DFT results

Mo3V [Immm] by PET-MAD-S 1.6 (machine-learned potential) => min. optical phonon freq. at Γ (imag. as negative) 166.3 1/cm
SnRuMnTi [F-43m] by PBEsol => min. optical phonon freq. at Γ (imag. as negative) 212.4 1/cm
BaSiTe3 [P-1] by MACE-MPA-0+D3(BJ) (machine-learned potential) => min. optical phonon freq. at Γ (imag. as negative) 22.47 1/cm
Mn2CaNP [Cmcm] by PBEsol => min. optical phonon freq. at Γ (imag. as negative) 168.0 1/cm
FeCr3 [R-3m] by MEAM (force field) => min. optical phonon freq. at Γ (imag. as negative) 104.4 1/cm
Nb2Li2Se3S [P3m1] by PBEsol => min. optical phonon freq. at Γ (imag. as negative) 49.24 1/cm
PdAuSnSb [P3m1] by SevenNet-l3i5 (machine-learned potential) => min. optical phonon freq. at Γ (imag. as negative) 39.16 1/cm
Al4AgNiCo2 [Cmmm] by PET-OMat-S (machine-learned potential) => min. optical phonon freq. at Γ (imag. as negative) 98.93 1/cm
MgSc3In [Cmcm] by PET-MAD-S 1.6 (machine-learned potential) => min. optical phonon freq. at Γ (imag. as negative) 84.48 1/cm
AlCoTi2 [R3m] by PBEsol => min. optical phonon freq. at Γ (imag. as negative) 100.4 1/cm
Ca5Sr4Ba4 [I4/m] by PET-OMAD-S (machine-learned potential) => min. optical phonon freq. at Γ (imag. as negative) 34.17 1/cm
Zn2Ag2CaBa [P-3m1] by SevenNet-l3i5 (machine-learned potential) => min. optical phonon freq. at Γ (imag. as negative) 48.85 1/cm
InY3Mg2 [P-3m1] by PET-MAD-S 1.6 (machine-learned potential) => min. optical phonon freq. at Γ (imag. as negative) 75.69 1/cm
Mo6W3Nb2 [C2/m] by PET-OMAD-S (machine-learned potential) => min. optical phonon freq. at Γ (imag. as negative) 61.27 1/cm
AlFeMnW [F-43m] by r2SCAN => min. optical phonon freq. at Γ (imag. as negative) 192.1 1/cm
Sn3NiRh2La3 [P-62m] by PET-OMat-S (machine-learned potential) => min. optical phonon freq. at Γ (imag. as negative) 83.17 1/cm
Al5CuCo4 [P4/mmm] by PBEsol => min. optical phonon freq. at Γ (imag. as negative) 102.6 1/cm
SrSc4Ni5 [P4/mmm] by PBEsol => min. optical phonon freq. at Γ (imag. as negative) 48.65 1/cm
SnAgCsCl6 [P312] by MACE-MPA-0 (machine-learned potential) => min. optical phonon freq. at Γ (imag. as negative) 19.79 1/cm
Nb5C2 [C2/c] by PBEsol => min. optical phonon freq. at Γ (imag. as negative) 88.19 1/cm
Ba5Se4Te [Immm] by PBEsol => min. optical phonon freq. at Γ (imag. as negative) 44.38 1/cm
Rh2SrAs2 [P21/c] by PBEsol => min. optical phonon freq. at Γ (imag. as negative) 32.29 1/cm
Mg2GeSi2O8 [C2/m] by MACE-MPA-0 (machine-learned potential) => min. optical phonon freq. at Γ (imag. as negative) 103.7 1/cm
SnHgAg2S3Te [Cm] by PBEsol => min. optical phonon freq. at Γ (imag. as negative) 23.08 1/cm